| Formula | Symmetry | Theory | Remark | Result |
|---|---|---|---|---|
| GaRh6Mn5 | Immm, no. 71 | DFT (r2SCAN) | - | ρλ product along the least favorable axis 24.0 ×10⁻¹⁶ Ω m² |
| AmLi8O6 | R-3, no. 148 | DFT (r2SCAN) | - | E_form -2.2 eV per atom |
| AgIn2 | I41/amd | DFT (r2SCAN) | - | unscreened free-electron (Drude) plasma energy 7.20 eV; minimum Drude plasma frequency over polarization directions 6.08 eV; ħω of the lowest plasmon 11.03 eV; Q_LSP (−ε′/ε″) at 633 nm 1.6; fraction of incident sunlight absorbed by an opaque specimen 17 %; visible light transmittance of a 10 nm film 18 % |
| Y5Hf | Cmmm | DFT (r2SCAN) | - | calculated E_g (with SOC) 0.00 eV |
| CoFe3 | R-3m, no. 166 | DFT (r2SCAN) | metallic, and in good metals electrons carry most of the heat | ratio of bulk modulus to shear modulus 1.90; compressional wave velocity 6.37 km/s; shear sound velocity 3.54 km/s; Debye velocity 3.94 km/s; T_Debye 520 K; minimum lattice thermal conductivity 1.5 W m-1 K-1 |
| AuSmAs2 | Cmce, no. 64 | DFT (r2SCAN) | - | free-carrier plasma frequency 3.48 eV; root-mean-square Fermi velocity 8.49 ×10⁵ m/s; ρ·λ 37.3 ×10⁻¹⁶ Ω m²; lowest free-carrier plasma energy 1.10 eV; plasma frequency along the direction where it is highest 5.47 eV; ρ_0λ along the best axis 16.5 ×10⁻¹⁶ Ω m² |
| C3H9AlCl2OSi | P21/c, no. 14 | r2SCAN+rVV10 | - | occupation n_2p per C atom 3.7; centroid of the occupied C 2p PDOS (E_VBM = 0) -2.37 eV; occupation n_2p per O atom 5.2; centroid of the occupied O 2p PDOS (E_VBM = 0) -3.93 eV; occupation n_3p per Cl atom 5.5; centroid of the occupied Cl 3p PDOS (E_VBM = 0) -1.29 eV |
| cupric fluoborate | C2/m, no. 12 | r2SCAN+U+rVV10 | - | saturation magnetization 0.093 T |
| InTlP2Se6 | P-1, no. 2 | r2SCAN+rVV10 | - | electron effective mass for density of states calculations 1.2 m_e; effective DOS N_c (T = 300 K) 3.3e+19 per cm³; E_CB2 − E_CB1 0.08 eV; effective mass of a hole (m*_h) 1.5 m_e; m_h* (DOS) 4.1 m_e; effective valence band density of states (300 K) 2.1e+20 per cm³ |
| AgCu2Mg | Pmmn, no. 59 | DFT (r2SCAN) | - | stiffness matrix element C44 30.1 GPa; stiffness matrix element C55 14.3 GPa; stiffness matrix element C66 28.2 GPa |
| YSbO3 | R3m, no. 160 | DFT (r2SCAN) | - | ratio of bulk modulus to shear modulus 2.86; compressional wave velocity 4.64 km/s; shear sound velocity 2.27 km/s; Debye velocity 2.55 km/s; T_Debye 291 K; minimum lattice thermal conductivity 0.75 W m-1 K-1 |
| CaMgAu | P4/nmm | DFT (r2SCAN) | - | reflectance at a wavelength of 450 nm 71 %; reflectance at a wavelength of 550 nm 69 %; reflectance at a wavelength of 633 nm 69 %; reflectance at a wavelength of 650 nm 68 % |